HSE06 predicts that Cs5Ca2Sn2Cl13 [I4mm, No. 107] has a calculated band gap of 1.59 eV.